r2SCAN+rVV10 on r2SCAN geometries run on Rh (rhodium) in No. 225, brittle cleavage along a (111) sheet of Li solutes occupying Rh lattice sites, 1 Li per 4 primitive in-plane unit cells (planar density 4.0 × 10¹⁴ cm⁻²), electrically neutral cell, fracture plane between layers initially 2.19 Å apart (remark: not checked against measurements) finished: change in rigid work of separation per Li atom relative to the pure crystal = -0.41 eV, peak cohesive stress in unrelaxed cleavage, approximated by the stress at r2SCAN's peak-stress opening = 34.1 GPa, relative change in peak traction compared with the pure crystal, estimated at the r2SCAN peak opening = -8.0 %
PBEsol on rescaled r2SCAN geometries run on Ru in P63/mmc, cleavage through a sheet of Li on Ru sites in the (0001) plane, 3.95 Li per nm² or 1 per 4 primitive cells of the plane, neutral cell, cut between atomic planes 2.13 Å apart (remark: not checked against measurements) finished: change in rigid work of separation per Li atom relative to the pure crystal = -1.23 eV, peak cohesive stress in unrelaxed cleavage, approximated by the stress at r2SCAN's peak-stress opening = 36.1 GPa, relative change in peak traction compared with the pure crystal, estimated at the r2SCAN peak opening = -14.3 %